First-principles data

When Sc on the Al sublattice at the Σ5 (310)[001] symmetric tilt GB of Cu3Au-type Al₃Sc (substituting on the most open Al site, one antisite atom per 1.06 nm²) is calculated with r2SCAN (remark: not checked against measurements), the solute binding energy relative to a substitutional site in bulk Al₃Sc, negative if bound is -0.23 eV.

We ran r2SCAN on S substituting for Sc at the metastable form of the coincidence interface of Al3Sc(111) with N-terminated wurtzite AlN(000-1) (solute at an Sc site, 1.2 Å from the interface plane, 1.16 nm² of interface per solute atom, matching 4:13 surface unit cells, rotated 13.9°, AlN at 3.2% and 3.2% strain) (remark: not checked against measurements; an idealized interface, with no sites tried inside the AlN; the clean interface may be only metastable; the solute relaxes over 1 Å off that site) and found that its solute binding energy relative to a substitutional site in bulk Al₃Sc, negative if bound is -2.64 eV.

We ran PBEsol on Cl substituting for Sc at the coincidence interface of Al₃Sc(111) with Ti-terminated TiN(111) (one solute per 0.87 nm² of interface, lattice-matched at 1:4 surface cells with a 0° twist, mismatch strain of -3.4% and -3.4% taken up by TiN) (remark: not checked against measurements; an idealized interface, with no sites tried inside the TiN) and found that its E_seg,min (from a substitutional site in bulk Al₃Sc, negative if bound) is -1.89 eV.

We ran r2SCAN on Sc substituting for Al at the coincidence interface of Al3Sc(111) with O-terminated α-quartz SiO2(0001) (substituting for Al 0.2 Å from the interface plane, one antisite atom per 0.87 nm², matched at 3:4 surface cells, rotated by 30°, SiO2 strained by 1.7% and 1.7%) (remark: not checked against measurements; an idealized interface, with no sites tried inside the SiO2; the partner has distorted; a lower structure may exist; the antisite atom relaxes over 1 Å off that site) and found that its solute binding energy relative to a substitutional site in bulk Al₃Sc, negative if bound is -1.00 eV.

We ran PBEsol on substitutional Cl on the Sc site at the Al₃Sc(111)/Ru(0001) coincidence interface (0.87 nm² of interface per solute atom, supercell with 3:13 surface cells, rotation angle 16.1°, in-plane strains in Ru of 2.7% and 2.7%) (remark: not checked against measurements; an idealized interface, with no sites tried inside the Ru) and found that its E_seg,min (from a substitutional site in bulk Al₃Sc, negative if bound) is -1.12 eV.

When S substituting for Al at the coincidence interface of Al3Sc(111) with two sheets of graphene (substituting on the most open Al site, one solute atom per 0.87 nm², matched at 3:16 surface cells, rotated by 30°, graphene strained by 1.8% and 1.8%) is calculated with r2SCAN+rVV10 (remark: not checked against measurements; an idealized interface, with no sites tried inside the graphene), the solute binding energy relative to a substitutional site in bulk Al₃Sc, negative if bound is -1.83 eV.

We ran r2SCAN on S substituting for Sc at the coincidence interface of Al3Sc(111) with Si-terminated 3C-SiC(111) (one solute per 1.16 nm² of interface, lattice-matched at 4:13 surface cells with a 13.9° twist, mismatch strain of 4.1% and 4.1% taken up by SiC) (remark: not checked against measurements; an idealized interface, with no sites tried inside the SiC) and found that its E_seg,min (from a substitutional site in bulk Al₃Sc, negative if bound) is -2.36 eV.

When P_Sc substitutional defect at the coincidence-site interface of Al₃Sc(111) and N-terminated WC-structured TaN(0001) (one solute per 0.87 nm² of interface, lattice-matched at 1:4 surface cells with a 0° twist, mismatch strain of -1.6% and -1.6% taken up by TaN) is calculated with PBEsol (remark: not checked against measurements; an idealized interface, with no sites tried inside the TaN), the E_seg,min (from a substitutional site in bulk Al₃Sc, negative if bound) is -0.72 eV.